Simulation summary

r2SCAN shifted to the HSE06 gap+SOC gives RbKPb2Cl6 [Amm2] a computed optical absorption onset relative to Eg of 0.09 eV, a photon energy at which the direct absorption coefficient reaches 10 μm⁻¹ of 3.45 eV, a linear absorption coefficient (direct transitions, 589 nm) of 0.00 per μm and a maximum theoretical PV efficiency for a 0.5-micrometer-thick absorber (direct absorption only) of 15.1 %.

r2SCAN+U shifted to the HSE06 gap predicts that Co₃Mn₃Nb₂O₁₆ [P1] has a computed optical absorption onset relative to Eg of 0.11 eV, a photon energy at which the direct absorption coefficient reaches 10 μm⁻¹ of 3.17 eV, a linear absorption coefficient (direct transitions, 589 nm) of 0.00 per μm and a maximum theoretical PV efficiency for a 0.5-micrometer-thick absorber (direct absorption only) of 8.7 %.

r2SCAN+rVV10 shifted to the HSE06 gap gives K₂LiScP₂ [Ibam] a computed optical absorption onset relative to Eg of 0.47 eV, a photon energy at which the direct absorption coefficient reaches 10 μm⁻¹ of 2.89 eV, a linear absorption coefficient (direct transitions, 589 nm) of 0.32 per μm and a maximum theoretical PV efficiency for a 0.5-micrometer-thick absorber (direct absorption only) of 13.1 %.

r2SCAN shifted to the HSE06 gap predicts that silver antimony sulfide (AgSbS₂) [P2/c] has a computed optical absorption onset relative to Eg of 0.12 eV, a photon energy at which the direct absorption coefficient reaches 10 μm⁻¹ of 1.85 eV, a linear absorption coefficient (direct transitions, 589 nm) of 15 per μm and a maximum theoretical PV efficiency for a 0.5-micrometer-thick absorber (direct absorption only) of 29.9 %.

r2SCAN+rVV10 shifted to the HSE06 gap predicts that PtIrI₆Br [P312] has a computed optical absorption onset relative to Eg of 0.33 eV, a photon energy at which the direct absorption coefficient reaches 10 μm⁻¹ of 1.38 eV, a linear absorption coefficient (direct transitions, 589 nm) of 35 per μm and a maximum theoretical PV efficiency for a 0.5-micrometer-thick absorber (direct absorption only) of 22.7 %.

r2SCAN+rVV10 shifted to the HSE06 gap gives K₂PdAt₄ [P4/mmm] a computed optical absorption onset relative to Eg of 1.37 eV, a photon energy at which the direct absorption coefficient reaches 10 μm⁻¹ of 2.48 eV, a linear absorption coefficient (direct transitions, 589 nm) of 0.18 per μm and a maximum theoretical PV efficiency for a 0.5-micrometer-thick absorber (direct absorption only) of 5.5 %.

r2SCAN shifted to the HSE06 gap predicts that TlTcF6 [R-3m] has a computed optical absorption onset relative to Eg of 0.09 eV, a photon energy at which the direct absorption coefficient reaches 10 μm⁻¹ of 2.05 eV, a linear absorption coefficient (direct transitions, 589 nm) of 12 per μm and a maximum theoretical PV efficiency for a 0.5-micrometer-thick absorber (direct absorption only) of 16.2 %.

r2SCAN+rVV10 shifted to the HSE06 gap predicts that NaEu(C2O4)(SO3)·3H2O [P-1] has a computed optical absorption onset relative to Eg of 0.02 eV, a photon energy at which the direct absorption coefficient reaches 10 μm⁻¹ of 2.22 eV, a linear absorption coefficient (direct transitions, 589 nm) of 0.00 per μm and a maximum theoretical PV efficiency for a 0.5-micrometer-thick absorber (direct absorption only) of 16.7 %.